Computed values

| Compound | Symmetry | Case | experiment | Theory | Result |
|---|---|---|---|---|---|
| fresnoite-type K₂O₈V₃ | - | - | - | r2SCAN+U | density 2.87 g/cm³; energy above competing phases -16 meV/atom |
| O₁₂P₄Sn | Pbcn | - | - | r²SCAN | density 3.02 g/cm³; energy above competing phases 19 meV/atom; cohesive energy 5.16 eV/atom |
| B₂Ru₂Si | I4/mmm | - | - | r²SCAN | density 8.10 g/cm³; energy above competing phases -7 meV/atom; cohesive energy 6.39 eV/atom; states at Fermi level 0.17 per eV per atom |
| antiperovskite Cu₃NZn | - | - | - | r²SCAN | density 7.61 g/cm³; energy above competing phases 339 meV/atom; cohesive energy 3.31 eV/atom; states at Fermi level 0.43 per eV per atom |
| C₂NbTi | R3̄m | - | - | r²SCAN | density 6.39 g/cm³; energy above competing phases 7 meV/atom; cohesive energy 7.43 eV/atom; states at Fermi level 0.30 per eV per atom |
| GaIrMg | I2₁2₁2₁ | - | - | r²SCAN | density 9.94 g/cm³; energy above competing phases 18 meV/atom; cohesive energy 4.40 eV/atom; states at Fermi level 0.25 per eV per atom |
| BeGeNb₂ | Amm2 | - | - | r²SCAN | density 7.53 g/cm³; energy above competing phases 23 meV/atom; cohesive energy 5.62 eV/atom; states at Fermi level 0.23 per eV per atom |
| Gd₅Li | Pmma | - | - | r²SCAN | density 6.94 g/cm³; energy above competing phases 79 meV/atom; cohesive energy 3.54 eV/atom; states at Fermi level 0.99 per eV per atom |
| AuBe | P213 | - | - | r²SCAN | density 13.29 g/cm³; energy above competing phases -10 meV/atom; cohesive energy 3.74 eV/atom; states at Fermi level 0.27 per eV per atom |
| Cl₂HSc | P6₃/mmc | - | - | rev-vdW-DF2 | density 2.90 g/cm³; energy above competing phases -11 meV/atom |
| monazite-type holmium orthophosphate | - | - | - | HSE | density 6.41 g/cm³; energy above competing phases 54 meV/atom |
| O-form phosphorus(V) oxide | - | no spin | P2O5 (phase not stated): cohesive energy 3385.8 kJ/mol, or 5.0131 eV per atom (atomization enthalpy from thermochemical formation enthalpies); P4O10 (O-form, orthorhombic, Fdd2): density 2.72 g/cm³ | r²SCAN | density 2.66 g/cm³; cohesive energy 5.11 eV/atom |
| YSc2Si4 | Immm | - | - | r²SCAN | density 3.75 g/cm³; energy above competing phases 1 meV/atom; cohesive energy 5.18 eV/atom; states at Fermi level 0.28 per eV per atom |
| ZnIn2SnP4 | I-42m | - | - | r²SCAN | density 4.62 g/cm³; energy above competing phases 8 meV/atom; cohesive energy 3.20 eV/atom |
| NiRh3B3 | Pnma | - | - | r²SCAN | density 9.73 g/cm³; energy above competing phases 96 meV/atom; cohesive energy 5.94 eV/atom; states at Fermi level 0.51 per eV per atom |
| Ga₂₀O₄₈Sc₁₁Tc | P1 | - | - | r²SCAN | density 5.35 g/cm³; cohesive energy 5.65 eV/atom |
| Co₄SmY | F4̄3m | - | - | r²SCAN | density 8.41 g/cm³; energy above competing phases 74 meV/atom; states at Fermi level 1.04 per eV per atom |
| Ag₅Cd₃ | C2/m | - | - | r2SCAN+rVV10 | density 10.13 g/cm³; cohesive energy 2.54 eV/atom; states at Fermi level 0.257 per eV per atom |
| Cd₁₂Hg₂₄MgSe₃₆ | P1 | no spin | - | r2SCAN+rVV10 | density 7.16 g/cm³; cohesive energy 2.22 eV/atom |
| LiSrGaN2 | C2/m | - | LiSrGaN2 (monoclinic): density 4.914 g/cm³ (173 K, calculated from X-ray cell) | r²SCAN | density 4.93 g/cm³; energy above competing phases -13 meV/atom; cohesive energy 3.91 eV/atom |
| clinopyroxene magnesium metagermanate | C2/c | - | MgGeO3 (ilmenite, R-3): density 4.97 g/cm³ | r²SCAN | density 4.43 g/cm³; energy above competing phases -8 meV/atom; cohesive energy 5.17 eV/atom |
| Ru4BeSi3 | I4/mmm | - | - | r²SCAN | density 8.68 g/cm³; energy above competing phases -9 meV/atom; cohesive energy 6.01 eV/atom; states at Fermi level 0.40 per eV per atom |
| AlDy | Pm3̄m | - | AlDy (rhombic, Pbcm): density 6.783 g/cm³ (X-ray density) | r²SCAN | density 6.84 g/cm³; energy above competing phases 37 meV/atom; states at Fermi level 0.31 per eV per atom |
| Cd5OS4 | I-4m2 | - | - | r2SCAN+rVV10 | density 5.14 g/cm³; energy above competing phases 53 meV/atom; cohesive energy 3.02 eV/atom |
| skutterudite rhodium triarsenide | - | - | density 7.21 g/cm³ (skutterudite, 298 K, X-ray density) | r²SCAN | density 7.09 g/cm³; energy above competing phases -68 meV/atom; cohesive energy 4.01 eV/atom; states at Fermi level 0.01 per eV per atom |
| Ga₈O₁₄Si | Pmc2₁ | - | - | r²SCAN | density 4.66 g/cm³; energy above competing phases 91 meV/atom; cohesive energy 5.04 eV/atom |
| BiMnO(AsO4) | P-1 | - | - | r²SCAN | density 6.28 g/cm³; energy above competing phases 23 meV/atom; cohesive energy 4.41 eV/atom |
| In₁₇RhSe₂₇ | P1 | - | - | r2SCAN+rVV10 | density 5.92 g/cm³; energy above competing phases 11 meV/atom; cohesive energy 3.40 eV/atom |
| PRuV | Pnma | - | - | r²SCAN | density 7.64 g/cm³; energy above competing phases -65 meV/atom; cohesive energy 5.58 eV/atom; states at Fermi level 0.26 per eV per atom |
| CdMg₂O₆W | R3 | - | - | r²SCAN | density 6.45 g/cm³; energy above competing phases 27 meV/atom; cohesive energy 5.36 eV/atom |
| TlSn2Te3 | Immm | - | - | r²SCAN | density 7.00 g/cm³; energy above competing phases 26 meV/atom; cohesive energy 2.84 eV/atom; states at Fermi level 0.49 per eV per atom |
| AlTaZn | Amm2 | - | - | r²SCAN | density 10.12 g/cm³; energy above competing phases 16 meV/atom; cohesive energy 4.66 eV/atom; states at Fermi level 0.18 per eV per atom |